Computed values

Q: What does PBEsol on HSE06 geometries give for a tantalum dopant on a hafnium site neighboring a sulfur dopant on an oxygen site in monoclinic HfO2 (charge 0, spin 1/2, on the O site with 3 Hf at a mean 2.08 Å, about C1 symmetry, nucleus: O with 2 Hf at 2.06 to 2.08 Å and 1 Ta at 2.10 Å, 2.1 Å from the atom with the most spin) (remark: the sign means little, as η is near 1)?
A: The ¹⁷O NQCC is -2.19 MHz.